DFT results

Pt2Bi3Br2 [R-3m], (0001) surface by RPBE => adsorption energy of CO by RPBE -0.01 eV
fluorite-type nickel disilicide, slab: large by RPBE (remark: −0.91 eV on another face) => adsorption energy of CO by RPBE 0.01 eV
Nb5N6 [P63/mcm], (10-12) surface, slab: large by RPBE => adsorption energy of CO by RPBE -0.94 eV
Pd7B4 [P21/c], (100) surface, slab: large by RPBE => adsorption energy of CO by RPBE -0.95 eV